Calculated properties

DFT (r2SCAN) run on TiGa3Si2 in Cmc21 finished: calculated band gap = 0.00 eV
r2SCAN+rVV10 run on MgCN₂ in #63 finished: calculated band gap = 3.70 eV
DFT (r2SCAN) run on WSc in #13 finished: calculated band gap = 0.00 eV
DFT (r2SCAN) run on FeY₂Li₂S₅ in #12 finished: calculated band gap = 0.75 eV
DD-r2SCANH with spin-orbit coupling run on NbNaO₃ in #227 finished: calculated band gap = 4.89 eV [experiment: NbNaO3 (Pbcm): band gap 3.4 eV (approximate typical value)]
hybrid DFT (HSE06) run on GeV₂O₄ in #227 finished: calculated band gap = 1.96 eV
hybrid DFT (HSE06) run on Ge₂Sb₂S₅ in #164 finished: calculated band gap = 0.00 eV
DFT (r2SCAN) run on In₃Pd₂Co₄Sc₂Lu in #71 finished: calculated band gap = 0.00 eV
r2SCAN+rVV10 run on Hf₂NiGeTe₅ in #160 finished: calculated band gap = 0.00 eV
r2SCAN+U run on Ni3SiO5 in P21/m finished: calculated band gap = 3.51 eV
r2SCAN+U run on Cd₃Cu₂O₅ in #71 finished: calculated band gap = 0.68 eV
r2SCAN+rVV10 run on SbB₂O₃F₃ in #1 finished: calculated band gap = 5.59 eV